Computed values

According to MACE-MPA-0 (machine-learned potential), Rb$_2$Cu$_2$TeSe [Amm2] has a bulk modulus of 14 GPa.